{"compound": "gas-phase ligand-exchange reaction HfH2F2 + SiH4 → HfH3F + SiH3F", "method": "PBE0-D3(BJ)//ωB97X-D3(BJ)", "remark": "not checked against measurements; the saddle lies below the separated products", "enthalpy barrier at 298 K with respect to the free reactants on the singlet potential energy surface [kJ mol⁻¹]": 95.3}
{"compound": "gas-phase redistribution reaction SiH2Br2 + SiH4 → 2 SiH3Br", "method": "ωB97M-V//ωB97X-D3(BJ)", "remark": "not checked against measurements", "enthalpy barrier at 298 K with respect to the free reactants on the singlet potential energy surface [kJ mol⁻¹]": 170.0}
{"compound": "the gas-phase ligand exchange HfH2(CH3O)2 + AlH3 → HfH3(CH3O) + AlH2(CH3O)", "method": "CCSD(T)//ωB97X-D3(BJ)", "remark": "not checked against measurements; the saddle lies below the separated products; its basis overbinds saddles with such heavy atoms, so the barrier is probably too low", "enthalpy barrier at 298 K with respect to the free reactants on the singlet potential energy surface [kJ mol⁻¹]": -63.7}
{"compound": "gas-phase reaction NbCl5 + CH3CH2OH → Nb(CH3CH2O)Cl4 + HCl", "method": "CCSD(T)//ωB97X-D3(BJ)", "remark": "the same calculation in ωB97M-V missed its lab check on activation energies; its basis overbinds saddles with such heavy atoms, so the barrier is probably too low", "enthalpy barrier at 298 K with respect to the free reactants on the singlet potential energy surface [kJ mol⁻¹]": -11.6}
{"compound": "gas-phase silylation reaction Ru(CH2CHCH2)2(cod) + Si2H6 ⟶ Ru(CH2CHCH2)(SiH3)(cod) + SiH3CH2CHCH2", "system": "cod: 1,5-cyclooctadiene", "method": "r2SCAN-D4//ωB97X-D3(BJ)", "remark": "not checked against measurements; part of the path wasn't followed, so the barrier may be higher; a far lower saddle may exist", "enthalpy barrier at 298 K with respect to the free reactants on the singlet potential energy surface [kJ mol⁻¹]": 122.4}
{"compound": "gas-phase ligand exchange Rh(hfac)(CO)2 + SiH2I2 → RhI(CO)2 + SiH2IOC(CF3)(CHC(CF3)(O))", "system": "hfac: hexafluoroacetylacetonate", "method": "ωB97M-V//ωB97X-D3(BJ)", "remark": "not checked against measurements; the saddle lies below the separated products", "enthalpy barrier at 298 K with respect to the free reactants on the singlet potential energy surface [kJ mol⁻¹]": 65.6}
{"compound": "the gas-phase reaction CoCp(CO) + Si(OOH)(OSiH3)3 → CoH(OOSi(OSiH3)3)Cp(CO)", "system": "second reactant: a molecular model of a hydroperoxide; surface modeled: silica", "method": "PBE0-D3(BJ)//ωB97X-D3(BJ)", "remark": "not checked against measurements", "enthalpy barrier at 298 K with respect to the free reactants on the singlet potential energy surface [kJ mol⁻¹]": 67.0}
{"compound": "gas-phase oxidative addition of CH4 to Ir(CH2CHCH2)(CO)2 to form IrH(CH2CHCH2)(CH3)(CO)2", "method": "PBE0-D3(BJ)//ωB97X-D3(BJ)", "remark": "the same calculation in ωB97M-V missed its lab check on activation energies", "enthalpy barrier at 298 K with respect to the free reactants on the singlet potential energy surface [kJ mol⁻¹]": 126.2}
{"compound": "gas-phase reaction Hf(MeCp)2(CH3)2 + Si(OH)(NH2)3 → Hf(OSi(NH2)3)(MeCp)2(CH3) + CH4", "system": "second reactant: a molecular model of a silanol on nitride; surface modeled: silicon nitride", "method": "r2SCAN-D4//ωB97X-D3(BJ)", "remark": "not checked against measurements", "enthalpy barrier at 298 K with respect to the free reactants on the singlet potential energy surface [kJ mol⁻¹]": 1.6}
{"compound": "abstraction reaction RhH(CO)4 + O → Rh(CO)4 + OH in the gas phase", "method": "r2SCAN-D4//ωB97X-D3(BJ)", "remark": "the same calculation in ωB97M-V missed its lab check on activation energies; a lower saddle may exist", "TS enthalpy relative to isolated reactants (triplet surface, T = 298 K) [kJ mol⁻¹]": -14.0}
{"compound": "the gas-phase oxidative addition CoH(PF3)3 + Si2H6 → CoH(SiH3)2(PF3)3", "method": "PBE0-D3(BJ)//ωB97X-D3(BJ)", "remark": "the same calculation in ωB97M-V missed its lab check on activation energies", "enthalpy barrier at 298 K with respect to the free reactants on the singlet potential energy surface [kJ mol⁻¹]": -31.7}
{"compound": "the gas-phase silylation Pt(MeCp)(CH3)3 + Si2Cl6 → Pt(SiCl3)(MeCp)(CH3)2 + SiCl3CH3", "method": "PBE0-D3(BJ)//ωB97X-D3(BJ)", "remark": "not checked against measurements; part of the path wasn't followed, so the barrier may be higher; a far lower saddle may exist", "enthalpy barrier at 298 K with respect to the free reactants on the singlet potential energy surface [kJ mol⁻¹]": 193.8}